Calculated properties

r2SCAN meta-GGA gives a Ga atom (bonded to 4 O; 2.64 Å from the defect) at an O vacancy with one H 2.2 Å away (charge -1; as H on metal; the missing O was bonded to 2 Ga and 1 Zn; the metals nearest to the vacant site are Ga at 1.2 Å, Zn at 1.9 Å, Ga at 2.4 Å, Ga at 2.7 Å and Zn at 3.1 Å) in amorphous Ga-Zn-O with Ga:Zn = 2:1 (remark: such values missed their lab check; a learned potential made the glass; metals trap two of the electrons) a quadrupole coupling C_Q of ⁷¹Ga of 12.6 MHz and a field-gradient asymmetry η of 0.32. HSE06 hybrid DFT predicts that the Hᵢ-N_{O} complex in wurtzite zinc(II) oxide (P6₃mc, #186) (M_tot = 1 μ_B at q = +1, M_tot = 0 μ_B at q = 0, metastable state at q = +1) (remark: such values missed their lab check) has an effective phonon energy (charge +1, along the +1/0 configuration coordinate) of 19 meV, a relaxation energy (charge 0, from the geometry of charge +1) of 1.01 eV, a Huang Rhys factor (charge 0, from the geometry of charge +1) of 29, an effective phonon energy (charge 0, along the +1/0 configuration coordinate) of 31 meV and an emission width at 0 K (electron capture at charge +1) of 0.40 eV. DD-PBE0 on HSE06 geometries predicts that the Cl_{O}-Al_{Zr} complex in baddeleyite (zirconium dioxide) (charge +1, spin 1/2, on the O site with 3 Zr at a mean 2.09 Å, about C1 symmetry, nucleus: O with 3 Zr at 2.06 to 2.17 Å, 2.65 Å from the atom with the most spin) (remark: this charge is never the stable one) has an isotropic ¹⁷O hyperfine coupling a of -9.18 MHz, an axial ¹⁷O hyperfine coupling b (A∥ = a + 2b) of -12.1 MHz and a net spin on the atom (in its Voronoi cell) of 0.071 electrons. r2SCAN meta-GGA predicts that Al_{Sn} in rutile stannic oxide (N↑ − N↓ equivalent to 1 μB at q = 0 and 0 μB at q = -1) (remark: such barriers missed their lab check, and real ones can be far lower) has a classical capture barrier from the configuration-coordinate curves (electron capture at charge 0) of 0.63 eV. DD-r2SCAN gives Cd on Ge's site in rutile GeO2 (P42/mnm) (net spin 1 μB at charge -1 and 0 μB at charge -2) a mass-weighted displacement ΔQ between the charge states (-1/-2) of 0.98 amu^½ Å and a largest displacement of an atom between the charge states (-1/-2) of 0.07 Å. HSE06 hybrid DFT gives C_{O} in rock-salt magnesia (N↑ − N↓ equivalent to 0 μB at q = +4 and 1 μB at q = +3) (remark: it has rearranged away from the named sites; one charge is never the lowest (negative U); an unsure charge correction; such energies were too low in their lab check) a vertical emission energy if radiative (electron capture at charge +4) of 1.60 eV and a vertical photoionization energy (hole release from charge +4) of 4.94 eV. rev-vdW-DF2 predicts that dmbd adsorbed on Al/Ru-terminated RuAl(110) (dmbd: 2,3-dimethylbutadiene) has a zero-point energy change on adsorption of 0.01 eV, a net Bader charge on the adsorbate of -0.46 e, a work function change on adsorption (one adsorbate per 1.01 nm²) of -0.63 eV and a highest harmonic wavenumber of the adsorbate of 3083 cm-1. HSE06 ΔSCF on r2SCAN+rVV10 geometries predicts that a Zn atom (in C2H5Zn; bonded to C, and to 3 F of the surface) of reacted ZnEt2 (split into C2H5Zn (on F) and C2H5 (on Al)) on AlN(0001) with a 3:4 ratio of adsorbed F to top-layer Al (coverage 1.00 × 10¹⁴ cm⁻²) (remark: its lab check passed, but had no case like this; the slab has an unscreened polarization field; the slab's own field lowers the top's lines by roughly 0.55 eV against the substrate's; its calibration, in a metal, may not carry over; other products may be lower) has a core-level Zn 2p3/2 binding energy (from the vacuum level of the adsorbate-free surface, calibrated to one measured line) of 1027.95 eV. rev-vdW-DF2//r2SCAN+rVV10 predicts that initially bare α-Al2O3(1-102), after replacing 4.1 O per nm² by S (A = 1.22 nm² per surface cell) has a shift of the vacuum level from the unmodified surface (against the potential deep in the slab) of 1.51 eV. RPBE ΔSCF on r2SCAN+rVV10 geometries predicts that a surface Co atom (bonded to 7 Si, and to I of the adsorbate; 0.6 Å below the adsorbate-free surface's top heavy atom) beside reacted TiI4 (split into I3Ti (on Co and Si) and I (on Co and Si)) on clean CoSi₂(111) with the surface stacking sequence Si/Co/Si (coverage 0.91 × 10¹⁴ cm⁻²) (remark: its lab check passed, but had no case like this; its calibration, in a metal, may not carry over; other products may be lower) has a core-level Co 2p3/2 binding energy (from the Fermi level, calibrated to one measured line) of 778.41 eV. r2SCAN ΔSCF on r2SCAN+rVV10 geometries predicts that a C atom (bonded to 3 H and Ga; one of 3 alike) of intact adsorbed GaMe3 on amorphous Si2N2O with 1.7 NH2, 3.4 OH and 3.4 NH per nm² (coverage 0.85 per nm²) (remark: not checked against measurements; one small patch, and a learned potential made the glass; the surface is metastable, as it has a lower form) has a core-level C 1s binding-energy shift (relative to C bonded to 3 H and Ga in gaseous GaMe3) of -1.40 eV, an initial-state part of the C 1s shift (relative to C bonded to 3 H and Ga in gaseous GaMe3) of -0.42 eV and a final-state (screening) part of the C 1s shift (relative to C bonded to 3 H and Ga in gaseous GaMe3) of -0.98 eV. rev-vdW-DF2 predicts that the reaction C2H4* → 2 CH2* on Al-terminated Ni2Al3(10-11) (remark: this method missed its lab check) has an activation barrier from the adsorbed reactant of 1.71 eV and an energy of the transition state relative to the gas-phase reactant of 0.05 eV. r2SCAN+rVV10 gives the reaction Si-H* + InMe3 → Si-InMe2* + CH4 (ligand exchange on a hydrogen-ended surface) on 4H-SiC(0001), with one H on each top Si atom (0.98 nm² cell) (remark: on the hexagonally stacked one of this polytype's two terraces) a H-C distance at the transition state (a bond that the reaction forms) of 1.61 Å, a In-Si distance at the transition state (a bond that the reaction forms) of 3.22 Å, a Si-H distance at the transition state (a bond that the reaction breaks) of 1.98 Å, a In-C distance at the transition state (a bond that the reaction breaks) of 2.37 Å and a lower bound on the transition state's imaginary frequency of 1355 cm-1. rev-vdW-DF2 gives NH2 adsorbed on bare WC(0001), ending in W (coverage 1.14 per nm², reacted: split into NH (on W) and H (on W), 1 N-H bond opened) (remark: the same calculation in r2SCAN+rVV10 missed its lab check; other products may be lower) a reactive adsorption energy from the gas (negative if exothermic) of -5.51 eV. PBE0-D3(BJ) on r2SCAN+rVV10 geometries gives the reaction Al-O + H2 → Al-H + H-O of one molecule with one Al-O bond in Zr₂Al₂O₇ in the amorphous state (min. found across such bonds) (remark: barely checked against measurements; a learned potential made the glass; probably about 0.2 eV too low, to judge by coupled cluster on molecules; the search is unsure in glasses with a metal) a transition-state energy (relative to the free gas and the empty glass) of 1.12 eV. LAK on r2SCAN geometries predicts that an O atom (bonded to 1 In, 1 Ga and 2 Zn; 2.81 Å from the defect) at an O vacancy with one H 3.7 Å away (charge +1; as H on metal; the missing O was bonded to 3 In and 2 Zn; the metals nearest to the vacant site are Zn at 2.2 Å, In at 2.2 Å, In at 2.3 Å, In at 2.5 Å and Zn at 2.5 Å) in amorphous In-Ga-Zn oxide (In:Ga:Zn = 2:1:3) (remark: such values missed their lab check; a learned potential made the glass) has a quadrupole coupling C_Q of ¹⁷O of -2.17 MHz.